r²SCAN run on monoclinic HfNi₃P₄PdTi₂ (Pm, #6), ε_biax = +2% in the (001) plane (remark: doubtful) finished: min. Pd–1NN distance = 2.410 Å
r²SCAN run on monoclinic PdV₅ (C2/m, #12) finished: min. Pd–1NN distance = 2.635 Å, longest center-to-vertex distance in the Pd coordination polyhedron = 3.042 Å
GGA-PBEsol run on HfPdNi2Si4 (Pm) finished: min. Pd–1NN distance = 2.475 Å, longest center-to-vertex distance in the Pd coordination polyhedron = 3.073 Å